At the ωB97M-V/SMD//B3LYP-D4 level, acidic Sn–O hydrolysis (cluster: Sn(OH)<sub>2</sub>F-OSn(OH)<sub>3</sub>, model for: SnO<sub>2</sub>, etchant: aq. H<sub>3</sub>O⁺) (hydrolysis reaction, 3 additional explicit waters, etchant concentration 1 mol/L) (remark: this method missed its lab check; the metal has fewer neighbors than in many solids, so may react far more easily than its film; the metal may hold too few waters; ωB97M-V's barriers on metals are below measured ones; forms with a further bridge, which can be much lower, were left out) shows a Gibbs energy barrier at 25 °C (largest rise from the reactants or any minimum reached first) of 45.5 kJ/mol and a log10 of the Eyring rate per bond in s⁻¹ (25 °C, 1 mol/L of etchant) of 4.8.
At the r²SCAN-D4/SMD//B3LYP-D4 level, the Si-N bond-breaking step in wet etching of hydrogen-rich nitride or polysilazane by aqueous HF<sub>2</sub>⁻ (cluster model SiH<sub>2</sub>(NH<sub>2</sub>)-NHSiH<sub>3</sub>) (3 extra explicit H2O, [etchant] = 1 M, associative pathway) (remark: this method missed its lab check; probably overstates the barrier, as another protonated group would leave first; ωB97M-V's Si-N barriers are far below those from measured etch rates) shows a Gibbs energy barrier at 25 °C (largest rise from the reactants or any minimum reached first) of 43.4 kJ/mol and a log10 of the Eyring rate per bond in s⁻¹ (25 °C, 1 mol/L of etchant) of 5.2.
At the PBE0-D3(BJ)/SMD//B3LYP-D4 level, the aqueous cleavage of the B-O bond of B(OH)2-OSi(OH)3 (a cluster model of borosilicate glass) by water (helped by F⁻) (3 extra explicit H2O, [etchant] = 1 M, associative pathway) (remark: this method missed its lab check) shows a Gibbs energy barrier at 25 °C (largest rise from the reactants or any minimum reached first) of 42.2 kJ/mol and a log10 of the Eyring rate per bond in s⁻¹ (25 °C, 1 mol/L of etchant) of 5.4.
According to r²SCAN-D4/SMD//B3LYP-D4, the aqueous cleavage of the Ti-N bond of Ti(OH)3-NHTi(OH)3 (a cluster model of the oxidised surface of a nitride of Ti) by acetic acid (3 additional explicit waters, etchant concentration 1 mol/L, via initial coordination of the entering group to the metal) (remark: this method missed its lab check; a lower path may exist; the metal has fewer neighbors than in many solids, so may react far more easily than its film; the metal may hold too few waters; ωB97M-V's barriers on metals are below measured ones; forms with a further bridge, which can be much lower, were left out) has a Gibbs energy barrier at 25 °C (largest rise from the reactants or any minimum reached first) of 18.2 kJ/mol and a log10 of the Eyring rate per bond in s⁻¹ (25 °C, 1 mol/L of etchant) of 9.6.
At the LC-ωPBE-D3(BJ)/SMD//B3LYP-D4 level, the aqueous cleavage of the Si-F bond of Si(OSiH3)(OH)2-F (a cluster model of fluorinated SiO2) by OH⁻ (1 M etchant, 3 more waters treated explicitly, associative channel, distinct from the lowest-lying path found) (remark: this method missed its lab check) shows a Gibbs energy barrier at 25 °C (largest rise from the reactants or any minimum reached first) of 60.3 kJ/mol.
At the LC-ωPBE-D3(BJ)/SMD//B3LYP-D4 level, the aqueous cleavage of the Ga-O bond of GaF2(H2O)-OGa(OH)2(H2O) (a cluster model of Ga2O3) by F⁻ (3 further explicit waters, etchant at 1 mol/L, a path on which the metal first binds the new group) (remark: this method missed its lab check; the metal has fewer neighbors than in many solids, so may react far more easily than its film; the metal may hold too few waters; ωB97M-V's barriers on metals are below measured ones; forms with a further bridge, which can be much lower, were left out) shows a Gibbs energy barrier at 25 °C (largest rise from the reactants or any minimum reached first) of 28.8 kJ/mol and a log10 of the Eyring rate per bond in s⁻¹ (25 °C, 1 mol/L of etchant) of 7.8.
At the LC-ωPBE-D3(BJ)/SMD//B3LYP-D4 level, NH<sub>4</sub>⁺-assisted Zr–O cleavage by aqueous HF<sub>2</sub>⁻ in the Zr(OH)<sub>3</sub>-OZr(OH)<sub>3</sub> model of ZrO<sub>2</sub> (with 3 extra waters treated explicitly, 1 mol L⁻¹ preassembled etchant, metal first coordinates the incoming group) (remark: this method missed its lab check; rough, as its top isn't a saddle; the metal has fewer neighbors than in many solids, so may react far more easily than its film; the metal may hold too few waters; ωB97M-V's barriers on metals are below measured ones; forms with a further bridge, which can be much lower, were left out) shows a Gibbs energy barrier at 25 °C (largest rise from the reactants or any minimum reached first) of 52.5 kJ/mol and a log10 of the Eyring rate per bond in s⁻¹ (25 °C, 1 mol/L of preassociated etchant) of 3.6.
According to r²SCAN-D4/SMD//B3LYP-D4, the aqueous cleavage of the B-O bond of B(OH)2-OSi(OH)3 (a cluster model of borosilicate glass) by HO2⁻ (keeping its O-O bond) (3 further explicit waters, etchant at 1 mol/L, associative path) (remark: this method missed its lab check) has a Gibbs energy barrier at 25 °C (largest rise from the reactants or any minimum reached first) of 46.7 kJ/mol and a log10 of the Eyring rate per bond in s⁻¹ (25 °C, 1 mol/L of etchant) of 4.6.
At the r²SCAN-D4/SMD//B3LYP-D4 level, the aqueous cleavage of the Ge-Si bond of Ge(OSiH3)3-SiH3 (a cluster model of SiGe under its native oxide) by HF (1 M etchant, 3 more waters treated explicitly, associative channel, distinct from the lowest-lying path found) (remark: this method missed its lab check; ωB97M-V's barriers for Ge and SiGe are far above those from measured etch rates) shows a Gibbs energy barrier at 25 °C (largest rise from the reactants or any minimum reached first) of 172.6 kJ/mol.
At the ωB97M-V/C-PCM//B3LYP-D4 level, the aqueous cleavage of the Si-O bond of Si(OH)2F-OSiH3 (a cluster model of SiO2) by acid hydrolysis with H3O⁺ (3 further explicit waters, etchant at 1 mol/L, associative path) (remark: this method missed its lab check; probably too high, as the hydronium must stay beside the bond) shows a Gibbs energy barrier at 25 °C (largest rise from the reactants or any minimum reached first) of 99.5 kJ/mol and a log10 of the Eyring rate per bond in s⁻¹ (25 °C, 1 mol/L of etchant) of -4.6.
According to ωB97M-V/SMD//B3LYP-D4, aqueous-phase Ge–O bond cleavage by H2O in the Ge(OH)<sub>2</sub>F-OSiH<sub>3</sub> model cluster for the oxide of SiGe (+3 explicit H2O, pure H2O, associative) (remark: this method missed its lab check) has a Gibbs energy barrier at 25 °C (largest rise from the reactants or any minimum reached first) of 28.0 kJ/mol and a log10 of the Eyring rate per bond in s⁻¹ (25 °C, in pure water) of 7.9.
According to r²SCAN-D4/SMD//B3LYP-D4, Si–O bond rupture in SiH<sub>3</sub>-OH on reaction with HF in aqueous medium (3 extra explicit H2O, [etchant] = 1 M, associative pathway) (remark: this method missed its lab check) has a Gibbs energy barrier at 25 °C (largest rise from the reactants or any minimum reached first) of 44.5 kJ/mol and a log10 of the Eyring rate per bond in s⁻¹ (25 °C, 1 mol/L of etchant) of 5.0.
According to r²SCAN-D4/SMD//B3LYP-D4, Hf–O bond cleavage by HF in the hafnium silicate cluster model Hf(OH)<sub>3</sub>-OSi(OH)<sub>3</sub> in aqueous solution (3 additional explicit waters, etchant concentration 1 mol/L, via initial coordination of the entering group to the metal) (remark: this method missed its lab check; the metal has fewer neighbors than in many solids, so may react far more easily than its film; the metal may hold too few waters; ωB97M-V's barriers on metals are below measured ones; forms with a further bridge, which can be much lower, were left out) has a Gibbs energy barrier at 25 °C (largest rise from the reactants or any minimum reached first) of 56.5 kJ/mol and a log10 of the Eyring rate per bond in s⁻¹ (25 °C, 1 mol/L of etchant) of 2.9.
According to LC-ωPBE-D3(BJ)/SMD//B3LYP-D4, the aqueous oxidation of the Si-Si bond of Si(SiH3)(PH2)(OH)-SiH3 (a cluster model of silicon with phosphorus) by H2O2 (3 further explicit waters, etchant at 1 mol/L, an alternative to the lowest path found, multistep oxidation) (remark: this method missed its lab check) has a Gibbs energy barrier at 25 °C (largest rise from the reactants or any minimum reached first) of 134.0 kJ/mol.
At the PBE0-D3(BJ)/SMD//B3LYP-D4 level, the silicon nitride wet-etch step in which water, aided by H<sub>3</sub>PO<sub>4</sub>, cleaves the Si-N bond of the model cluster Si(NH<sub>2</sub>)(OH)<sub>2</sub>-N(SiH<sub>3</sub>)<sub>2</sub> in aqueous solution (3 extra explicit H2O, [etchant] = 1 M, associative pathway) (remark: this method missed its lab check; ωB97M-V's Si-N barriers are far below those from measured etch rates) shows a Gibbs energy barrier at 25 °C (largest rise from the reactants or any minimum reached first) of 34.0 kJ/mol and a log10 of the Eyring rate per bond in s⁻¹ (25 °C, 1 mol/L of etchant) of 6.8.
At the ωB97M-V/C-PCM//B3LYP-D4 level, the aqueous oxidation of the Si-Si bond of Si(SiH3)2(OH)-SiH3 (a cluster model of silicon) by H2O2 with HF (3 further explicit waters, etchant at 1 mol/L, its parts already together, one-step oxidation) (remark: this method missed its lab check) shows a Gibbs energy barrier at 25 °C (largest rise from the reactants or any minimum reached first) of 109.5 kJ/mol and a log10 of the Eyring rate per bond in s⁻¹ (25 °C, 1 mol/L of preassociated etchant) of -6.4.